the aqueous cleavage of the Si-Si bond of SiH2(SiH3)-SiH3 (a cluster model of silicon) by HCl, 3 further explicit waters, etchant at 1 mol/L, its parts already together, direct path with no adduct / r2SCAN-D4/SMD//B3LYP-D4 (remark: this method missed its lab check) / Gibbs energy of activation at 25 °C taken as the largest increase from the reactants or any preceding minimum 133.0 kJ/mol / log10 of the pseudo-first-order Eyring rate constant per bond in s⁻¹ at 25 °C and 1 mol/L preassociated etchant -10.5
cleavage of the Si–H bond in Si(SiH<sub>3</sub>)F<sub>2</sub>-H (Si cluster model) by aqueous HF<sub>2</sub>⁻, associative attack at 1 molar etchant, with 3 more water molecules included explicitly / PBE0-D3(BJ)/SMD//B3LYP-D4 (remark: this method missed its lab check) / Gibbs energy of activation at 25 °C taken as the largest increase from the reactants or any preceding minimum 33.7 kJ/mol / log10 of the pseudo-first-order Eyring rate constant per bond in s⁻¹ at 25 °C and 1 mol/L etchant 6.9
the aqueous cleavage of the Ge-Si bond of Ge(GeH3)2(OH)-SiH3 (a cluster model of SiGe) by HF2⁻, 3 further explicit waters, etchant at 1 mol/L, direct path with no adduct / PBE0-D3(BJ)/SMD//B3LYP-D4 (remark: this method missed its lab check; ωB97M-V's barriers for Ge and SiGe are far above those from measured etch rates) / Gibbs energy of activation at 25 °C taken as the largest increase from the reactants or any preceding minimum 145.0 kJ/mol / log10 of the pseudo-first-order Eyring rate constant per bond in s⁻¹ at 25 °C and 1 mol/L etchant -12.6
HF-induced splitting of TaO(OH)<sub>2</sub>-OTaO(OH)<sub>2</sub> (Ta<sub>2</sub>O<sub>5</sub> model cluster) at its Ta–O bond with H<sub>3</sub>O⁺ as co-reactant under aqueous conditions, microsolvated by 3 additional waters, etchant at 1 mol L⁻¹ with its components already associated, alternative to the lowest-energy path found, new group first adds to the metal / PBE0-D3(BJ)/SMD//B3LYP-D4 (remark: this method missed its lab check; the metal has fewer neighbors than in many solids, so may react far more easily than its film; the metal may hold too few waters; ωB97M-V's barriers on metals are below measured ones; forms with a further bridge, which can be much lower, were left out) / Gibbs energy of activation at 25 °C taken as the largest increase from the reactants or any preceding minimum 73.1 kJ/mol
aqueous-phase attack of the HF<sub>2</sub>⁻ ion that cleaves the Si–N bond of Si(NHSiH<sub>3</sub>)<sub>2</sub>(OH)-NHSiH<sub>3</sub> (a cluster representing silicon nitride), 3 added explicit waters, c(etchant) = 1 mol/L, associative path instead of the lowest path located / DLPNO-CCSD(T)/CBS//B3LYP-D4 plus ωB97M-V/SMD solvation (remark: this method missed its lab check; ωB97M-V's Si-N barriers are far below those from measured etch rates) / Gibbs energy of activation at 25 °C taken as the largest increase from the reactants or any preceding minimum 73.1 kJ/mol
F⁻-induced Si–O bond scission in the SiO<sub>2</sub> model cluster SiF<sub>3</sub>-OSi(OSiH<sub>3</sub>)<sub>3</sub> in water, microsolvated by 3 additional waters, etchant at 1 mol L⁻¹, second alternative to the lowest-energy path found, associative mechanism / r2SCAN-D4/SMD//B3LYP-D4 (remark: this method missed its lab check; rough, as a constrained structure stands in for a saddle) / Gibbs energy of activation at 25 °C taken as the largest increase from the reactants or any preceding minimum 38.2 kJ/mol
Si–Ge oxidation by H<sub>2</sub>O<sub>2</sub>(aq) in SiGe modeled as the SiH(GeH<sub>3</sub>)<sub>2</sub>-GeH<sub>3</sub> cluster, concerted oxidation with 3 additional explicit waters, etchant concentration 1 mol L⁻¹ / ωB97M-V/C-PCM//B3LYP-D4 (remark: this method missed its lab check; ωB97M-V's barriers for Ge and SiGe are far above those from measured etch rates) / Gibbs energy of activation at 25 °C taken as the largest increase from the reactants or any preceding minimum 154.7 kJ/mol / log10 of the pseudo-first-order Eyring rate constant per bond in s⁻¹ at 25 °C and 1 mol/L etchant -14.3
OH⁻-mediated Si–Ge bond scission in the SiGe model cluster SiH<sub>2</sub>(OH)-GeH<sub>3</sub> in water, associative attack at 1 molar etchant, with 3 more water molecules included explicitly / ωB97M-V/SMD//B3LYP-D4 (remark: this method missed its lab check; ωB97M-V's barriers for Ge and SiGe are far above those from measured etch rates) / Gibbs energy of activation at 25 °C taken as the largest increase from the reactants or any preceding minimum 59.2 kJ/mol / log10 of the pseudo-first-order Eyring rate constant per bond in s⁻¹ at 25 °C and 1 mol/L etchant 2.4 / base-10 logarithm of the second-order rate constant per bond in L/(mol·s) from the Eyring equation at 25 °C and infinite dilution 5.2
aqueous cleavage of the Si-O bond of Si(OH)F2-OSiH3 (a cluster model of SiO2) by water (helped by acetic acid), associative attack at 1 molar etchant, with 3 more water molecules included explicitly / ωB97M-V/C-PCM//B3LYP-D4 (remark: this method missed its lab check) / Gibbs energy of activation at 25 °C taken as the largest increase from the reactants or any preceding minimum 47.5 kJ/mol / log10 of the pseudo-first-order Eyring rate constant per bond in s⁻¹ at 25 °C and 1 mol/L etchant 4.5
Y-O bond scission by aqueous OH⁻ in Y(OH)<sub>2</sub>(H<sub>2</sub>O)-OSi(OH)<sub>3</sub> (a model cluster for Y silicate), hydrolytic pathway, 1 M etchant, 3 added explicit waters / r2SCAN-D4/SMD//B3LYP-D4 (remark: this method missed its lab check; the metal has fewer neighbors than in many solids, so may react far more easily than its film; the metal may hold too few waters; ωB97M-V's barriers on metals are below measured ones; forms with a further bridge, which can be much lower, were left out) / Gibbs energy of activation at 25 °C taken as the largest increase from the reactants or any preceding minimum 27.6 kJ/mol / log10 of the pseudo-first-order Eyring rate constant per bond in s⁻¹ at 25 °C and 1 mol/L etchant 8.0
HF<sub>2</sub>⁻-mediated Si–N bond scission in the SiCN model cluster Si(CH<sub>2</sub>SiH<sub>3</sub>)(OH)<sub>2</sub>-NHSiH<sub>3</sub> in water, associative attack at 1 molar etchant, with 3 more water molecules included explicitly / ωB97M-V/C-PCM//B3LYP-D4 (remark: this method missed its lab check; ωB97M-V's Si-N barriers are far below those from measured etch rates) / Gibbs energy of activation at 25 °C taken as the largest increase from the reactants or any preceding minimum 77.2 kJ/mol / log10 of the pseudo-first-order Eyring rate constant per bond in s⁻¹ at 25 °C and 1 mol/L etchant -0.7
OH⁻-mediated Sn–O bond scission in the SnO<sub>2</sub> model cluster Sn(OH)<sub>3</sub>-OSn(OH)<sub>3</sub> in water, 1 further explicit water, etchant at 1 mol/L, hydrolysis / PBE0-D3(BJ)/SMD//B3LYP-D4 (remark: this method missed its lab check; the metal has fewer neighbors than in many solids, so may react far more easily than its film; the metal may hold too few waters; with so few waters the separated reactants lie too high, so the etchant seems too reactive; ωB97M-V's barriers on metals are below measured ones; forms with a further bridge, which can be much lower, were left out) / Gibbs energy of activation at 25 °C taken as the largest increase from the reactants or any preceding minimum 39.0 kJ/mol / log10 of the pseudo-first-order Eyring rate constant per bond in s⁻¹ at 25 °C and 1 mol/L etchant 6.0